crystal & space group & system & theory & result \\
\hline
V$_2$W & - & (10$\bar{1}$0)-cut slab, about 11 Å thick ({211} on the underlying cubic axes), with Cr for the outermost V & HISS+SOC & work function φ 4.34 eV \\
Sc7Co2S2 & Imm2 & (010) surface, 6.8 Å film & r2SCAN meta-GGA & N(E) within ~0.2 eV of E$_F$ 1.145 states/eV per atom \\
(001) Ca$_4$IrPt surface & No. 15 & 7.8 Å film & DFT (PBEsol) & surface energy 0.92 J/m² \\
Fe$_2$Co$_3$Ni$_2$ & No. 12 & - & DFT (PBEsol) & incompressibility 227 GPa \\